PBEsol on HSE06 geometries gives a Zn vacancy (V_Zn) in ZnO (charge +1, spin 3/2, about C3v symmetry, nucleus: Zn with 4 O at 1.96 to 1.98 Å, 3.58 Å from the atom with the most spin, mean of 3 alike) a C_Q(⁶⁷Zn) of -0.96 MHz and a spin density integrated over the atom's Voronoi cell of 0.004 electrons.